DFT results

When TiCl4 adsorbed on a full inhibitor layer of (dimethylamino)trimethylsilane (bound by SiMe3(NMe2) → SiC5H14N* + ½ H2; 1.9 per nm²), less one molecule per cell, on clean Ru(0001) (1.57 nm² cell) is calculated with rev-vdW-DF2//r2SCAN+rVV10 (remark: not checked against measurements), the molecular adsorption energy (negative if bound) is -3.12 eV.
When acetone adsorbed on amorphous SiO2 surface with an OH density of 4.1 nm⁻² (1.45 nm² cell) is calculated with rev-vdW-DF2//r2SCAN+rVV10 (remark: not checked against measurements; one patch of a glass that a learned potential made; the slab has a lower form), the molecular adsorption energy (negative if bound) is -1.14 eV.
We ran ωB97M-V//r2SCAN+rVV10 on tricarbonyl(trimethylenemethane)ruthenium adsorbed on a full inhibitor layer of butylphosphonic acid (bound by BuPO3H2 + OH* → PC4H10O3* + H2O; 5.4 per nm²) on amorphous Al2O3 with 7.2 OH per nm² (1.11 nm² cell) (remark: not checked against measurements; one patch of a glass that a learned potential made; the reference layer relaxed to a lower form; the slab has a lower form) and found that its molecular adsorption energy (negative if bound) is -0.62 eV.
When H2O adsorbed on a full inhibitor layer of acetic acid (bound by AcOH + OH* → C2H3O2* + H2O; 6.7 per nm²) on amorphous HfO2 surface with an OH density of 6.7 nm⁻² (1.19 nm² cell) is calculated with rev-vdW-DF2//r2SCAN+rVV10 (remark: r2SCAN+rVV10 missed its lab check on layers' densities and losses; one patch of a glass that a learned potential made), the molecular adsorption energy (negative if bound) is -0.56 eV.
We ran optB88-vdW//r2SCAN+rVV10 on MoO2Cl2 adsorbed on a full inhibitor layer of acetylacetone (enol) (bound by Hacac → C5H7O2* + ½ H2; 3.4 per nm²), less one molecule per cell, on bare TiN(100) (1.78 nm² cell) (remark: not checked against measurements; it binds more strongly between the inhibitors; the adsorbed precursor is ionized, so this holds only at about one per cell) and found that its molecular adsorption energy (negative if bound) is -1.07 eV.
When bis(ethylcyclopentadienyl)ruthenium adsorbed on a full inhibitor layer of acetic acid (bound by AcOH → C2H3O* + O* + ½ H2; 3.9 per nm²) on clean Mo(110) (1.54 nm² cell) is calculated with r2SCAN+rVV10 (remark: not checked against measurements), the molecular adsorption energy (negative if bound) is -1.03 eV.
When HfCl4 adsorbed on a full inhibitor layer of bis(dimethylamino)dimethylsilane (bound by SiMe2(NMe2)2 + H* → SiC4H12N* + C2H7N; 2.3 per nm²), less one molecule per cell, on hydroxylated monoclinic ZrO2(-111), with 4.5 bridging OH per nm² (1.33 nm² cell) is calculated with HSE06-D3(BJ)//r2SCAN+rVV10 (remark: not checked against measurements; includes a rearrangement of the surface), the molecular adsorption energy (negative if bound) is -3.61 eV.
We ran r2SCAN+rVV10 on bis(cyclopentadienyl)dihydridomolybdenum adsorbed on Si(100)-(2×1), with one H on each dimer atom (1.18 nm² cell) (remark: not checked against measurements) and found that its molecular adsorption energy (negative if bound) is -0.50 eV.
We ran rev-vdW-DF2//r2SCAN+rVV10 on WF6 adsorbed on a full inhibitor layer of acetic acid (bound by AcOH + NH2* → C2H3O2* + NH3; 4.3 per nm²), less one molecule per cell, on a-Si3N4 surface bearing 4.3 NH2 groups and 4.3 NH groups per nm² (1.16 nm² cell) (remark: not checked against measurements; one patch of a glass that a learned potential made; the slab has a lower form) and found that its molecular adsorption energy (negative if bound) is -0.48 eV.
When MoO2Br2 adsorbed on clean Co(0001) (0.84 nm² cell) is calculated with r2SCAN+rVV10 (remark: the adsorbed molecule has a nearly broken bond), the molecular adsorption energy (negative if bound) is -3.11 eV.
We ran HSE06-D3(BJ)//r2SCAN+rVV10 on SiHCl3 adsorbed on bare (100)-oriented Si0.5Ge0.5 surface reconstructed into a p(2×2) pattern of tilted dimers (1.22 nm² cell) (remark: not checked against measurements; one random arrangement of the alloy) and found that its molecular adsorption energy (negative if bound) is -0.67 eV.
When MoCl5 adsorbed on a full inhibitor layer of (dimethylamino)trimethylsilane (bound by SiMe3(NMe2) + H* → SiC3H9* + C2H7N; 2.8 per nm²), less one molecule per cell, on model native oxide of Cu: Cu2O(100), bridging OH coverage 5.6 per nm² (1.43 nm² cell) is calculated with r2SCAN+rVV10 (remark: not checked against measurements), the molecular adsorption energy (negative if bound) is -2.44 eV.
When H2O adsorbed on a full inhibitor layer of pivalic acid (bound by tBuCOOH → C5H9O2* + ½ H2; 3.4 per nm²) on clean Cu(111) (1.48 nm² cell) is calculated with RPBE//r2SCAN+rVV10 (remark: r2SCAN+rVV10 missed its lab check on layers' densities and losses), the molecular adsorption energy (negative if bound) is -0.21 eV.
We ran optB88-vdW//r2SCAN+rVV10 on Mo(CO)6 adsorbed on a full inhibitor layer of butyl(dimethylamino)dimethylsilane (bound by SiMe2(nBu)(NMe2) → SiC8H20N* + ½ H2; 2.0 per nm²), less one molecule per cell, on clean W(110) (1.48 nm² cell) (remark: not checked against measurements; its electronic state is in doubt) and found that its molecular adsorption energy (negative if bound) is -0.75 eV.
When MoO2Cl2 adsorbed on a full inhibitor layer of trimethoxy(propyl)silane (bound by Si(nPr)(OMe)3 + H* → SiC5H13O2* + CH4O; 2.0 per nm²) on amorphous TiO2 surface with an OH density of 4.1 nm⁻² (1.46 nm² cell) is calculated with rev-vdW-DF2//r2SCAN+rVV10 (remark: not checked against measurements; one patch of a glass that a learned potential made), the molecular adsorption energy (negative if bound) is -1.16 eV.
We ran HSE06-D3(BJ)//r2SCAN+rVV10 on tetrakis(dimethylamido)hafnium adsorbed on a full inhibitor layer of bis(dimethylamino)dimethylsilane (bound by SiMe2(NMe2)2 + H* → SiC4H12N* + C2H7N; 3.1 per nm²), less one molecule per cell, on amorphous Ta2O5 with 4.7 OH per nm² (1.27 nm² cell) (remark: not checked against measurements; one patch of a glass that a learned potential made; the slab has a lower form) and found that its molecular adsorption energy (negative if bound) is -0.96 eV.
When SiH4 adsorbed on bare Ge(100) in the p(2×2) buckled-dimer reconstruction (1.28 nm² cell) is calculated with rev-vdW-DF2//r2SCAN+rVV10 (remark: this method missed its lab check on desorption), the molecular adsorption energy (negative if bound) is -0.28 eV.
We ran r2SCAN+rVV10 on (dimethylamino)trimethylsilane adsorbed on clean Pt(111) (1.07 nm² cell) (remark: its electronic state is in doubt) and found that its molecular adsorption energy (negative if bound) is -1.55 eV.